Computed values

In5AlAsP3Sb2 (space group Pm) by PET-OMAD-S (machine-learned potential) -> bulk modulus 55 GPa
L12 SnNi3 (space group Pm-3m) by PBEsol -> bulk modulus 189 GPa
V3WCo4Ge4 (space group Pm) by MACE-MPA-0 (machine-learned potential) -> bulk modulus 207 GPa
Co3RhTe4Br4 (space group R3m) by r2SCAN+rVV10 -> bulk modulus 34 GPa